First-principles data

PBEsol predicts that barium rhodium phosphide (Ba₄RhP) (space group #12) ((001) biaxial strain, ε = +1.6%) has a mean atomic volume of 46.2 Å^3/atom.
PET-OMAD-S (machine-learned potential) gives intermetallic La₃Pd₄Ga₄ (space group #71) (remark: doubtful: it relaxed to a cell whose proportions differ from the given one's by over 8%) a mean atomic volume of 20.6 Å^3/atom.
PBEsol predicts that cesium manganese vanadium fluoride (CsMnVF₆) (space group #163) has a mean atomic volume of 18.3 Å^3/atom.
r²SCAN+D3(BJ) predicts that α-krypton difluoride (under 2 GPa pressure) has a mean atomic volume of 16.3 Å^3/atom.